First-principles data

| Compound | Symmetry | Case | Theory | Strain normal to the (11-20) plane [%] |
|---|---|---|---|---|
| LiSrP | P-6m2 | (11-20) in-plane biaxial strain of -1.2% | HSE06 hybrid DFT | 0.426 |
| TeO3 | R-3c | -1.5% biaxial strain in the (11-20) plane | r2SCAN meta-GGA | 0.480 |
| Ga2NAs | P3m1 | (11-20) in-plane biaxial strain of +1% | r2SCAN meta-GGA | -0.884 |
| Mg5ZnO6 | P-6m2 | (11-20) in-plane biaxial strain of +1% | r2SCAN meta-GGA | -1.097 |
| WZ GaAs | - | (11-20) in-plane biaxial strain of -0.5% | r2SCAN meta-GGA | 0.276 |
| rhombohedral BaTiO3 | R3m | +1.6% biaxial strain in the (11-20) plane | r2SCAN meta-GGA | -0.589 |
| MoN | P63/mmc | (11-20) in-plane biaxial strain of -1.2% | r2SCAN meta-GGA | 0.857 |
| rhombohedral BiAlO3 | - | (11-20) in-plane biaxial strain of +0.8% | r2SCAN meta-GGA | -0.353 |
| InGa3As2Sb2 | R3m | (11-20) in-plane biaxial strain of +1.5% | r2SCAN meta-GGA | -0.869 |
| Hg2SeTe | R3m | +3% biaxial strain in the (11-20) plane | r2SCAN meta-GGA | -2.747 |
| Pt2NiAl3 | R3m | +0.5% biaxial strain in the (11-20) plane | r2SCAN meta-GGA | -0.812 |
| Ge3Si2C | P3m1 | (11-20) in-plane biaxial strain of +0.8% | r2SCAN meta-GGA | -0.431 |
| Ga5P3Sb2 | R3m | (11-20) in-plane biaxial strain of +1% | r2SCAN meta-GGA | -0.600 |
| Ti6O | P-31m | (11-20) in-plane biaxial strain of +1% | r2SCAN meta-GGA | -0.857 |
| wurtzite GaP | P63mc | +1.5% biaxial strain in the (11-20) plane | r2SCAN meta-GGA | -0.709 |
| Mg2Cd2SSe3 | P3m1 | (11-20) in-plane biaxial strain of -1% | r2SCAN meta-GGA | 1.107 |